First-principles data

Within PBE+D3(BJ), B4 MgO is found to have a me* of 0.35 m_0.
GaInBN3 in P3m1 was studied in PET-OMat-S (machine-learned potential), where its mean atomic volume equals 11.1 A^3/atom.